DFT results

According to r²SCAN+U, ZnNiFe4O8 (R3m) (at 600 K) has a lattice thermal conductivity along the a axis of 9.4 W/(m·K), a phonon thermal conductivity along b of 9.4 W/(m·K) and a lattice part of the thermal conductivity along c of 9.1 W/(m·K).